r2SCAN+U+rVV10 gives Cu2WO4 [P-1, #2] a magnetic moment of 0.00 μB per atom.

DFT-r2SCAN gives Ba3Nb5O15 [P4/mbm] an elongation of the equilibrium shape of 1, a flatness of the equilibrium shape of 1.05, a mean surface energy of the equilibrium shape of 1.06 J/m², a formation energy of a 5 nm particle of -3.003 eV per atom and a sphericity of the equilibrium shape of 0.93.

DFT-r2SCAN predicts that Hf6Os4Au3 [I4/mmm, #139] has a density of 17.44 g/cm³, an energy above competing phases of 65 meV/atom, a cohesive energy of 6.87 eV/atom and a states at Fermi level of 0.26 per eV per atom.

DFT-r2SCAN predicts that full-Heusler Fe2NbAl has a shear modulus of 149 GPa and a Young's modulus of 367 GPa.

DFT-r2SCAN gives Fe4CoSb2Te2 [Cm] a magnetic moment of 1.45 μB per atom.

DFT-r2SCAN gives MgSc8(SH)6Se2S8 [C2] a volume of 20.6 Å³ per atom.

r2SCAN+U+rVV10 predicts that Cs2Y2Ti3O10 [P2_1/c, #14] has a magnetic moment of 0.00 μB per atom.

an optimally tuned hybrid with spin-orbit coupling gives LiZn2AlS4 [Pmn2_1, #31] a calculated band gap of 5.08 eV.